Computed values

With r2SCAN with HSE06 band edges, we obtain for the ScRh3/AlGaN2(0001) contact (remark: this method failed its lab check) an n-SBH of 2.55 eV and a p-SBH of 1.64 eV.
Calculations on YPd3 on InAlAs2(001) with r2SCAN with HSE06 band edges (remark: this method failed its lab check) yield an n-SBH of 0.54 eV and a p-SBH of 0.82 eV.